Computed values

## thermal ALD of NiSi on Ni/Si-terminated NiSi(111) from Ni(iPr-amd)2, then Si3H8, doses: 10 Pa for 2 s then 100 Pa for 10 s, with 5 s purges, iPr-amd: N,N'-diisopropylacetamidinate
a mean-field microkinetic model on rev-vdW-DF2 (worse than guessing on published processes) results
remark: this model missed its lab check; growth from the precursor alone may be false; the precursor already loosens a ligand as it lands; the model has no sink for the precursor's carbon, so any that stays limits growth; no growth of NiSi, with solid C favoured; that may be false, as this functional puts deposition too far uphill; not yet steady
net Ni GPC at 300 °C: 0.00 atoms/nm²
net Si GPC at 300 °C: 0.0059 atoms/nm²